Calculated properties

formula, space group, system, theory, remark, result
WMo3Se2Te6, Cm, "neutral Se vacancy (site 1 of 2), 24-atom cell", r2SCAN+rVV10, -, calculated energy separation between the highest filled and lowest empty states 0.000 eV
La4MnOSe6, P63mc, "Sr substituting for La (site 1 of 2), 1 in 8", DFT-HSE06, doubtful, calculated energy separation between the highest filled and lowest empty states 0.000 eV
Pd4ZrHf2Si4, C2/m, "Si_{i}^0 center, calculated in a cell of 33 atoms", DFT-HSE06, -, calculated energy separation between the highest filled and lowest empty states 0.000 eV
sodium bismuthide, P-3c1, "Ge_{Bi} center, 1 out of 6", r2SCAN+D3(BJ)-ATM, -, calculated energy separation between the highest filled and lowest empty states 0.000 eV
wurtzite GaN, P63mc, "V substituting for Ga, 1 in 24", DFT-HSE06, -, calculated energy separation between the highest filled and lowest empty states 2.281 eV; total magnetization of the cell 2 μ_B; maximum atom-resolved spin moment 1.614 μ_B
ordered In0.875Al0.125As0.625Sb0.375, Pm, "In_{As}^0 center (site 3 of 5), calculated in a cell of 32 atoms", DFT-HSE06, "doubtful: the moment doesn't fit the electron count, so bands are partly filled on this k-mesh", calculated energy separation between the highest filled and lowest empty states 0.000 eV; total magnetization of the cell 1.25 μ_B; maximum atom-resolved spin moment 0.193 μ_B
ordered W0.5Mo0.5SSe, Pmn21, "Sc_{W} center, 1 out of 4", optB88-vdW, "doubtful: the moment doesn't fit the electron count, so bands are partly filled on this k-mesh", calculated energy separation between the highest filled and lowest empty states 0.000 eV
Bi2Al4O9, Pbam, "Cd substituting for Al (6-fold site), 1 in 8", r2SCAN0, -, calculated energy separation between the highest filled and lowest empty states 0.000 eV